{"compound": "atomic Ru adsorbed on Ru(0001) precovered with 1.9 C6H6 per nm²", "system": "1.59 nm² cell", "method": "r2SCAN+rVV10//rev-vdW-DF2", "remark": "the same calculation in rev-vdW-DF2 missed its lab check on clean surfaces", "formation energy with respect to Ru(s) [eV]": 1.61}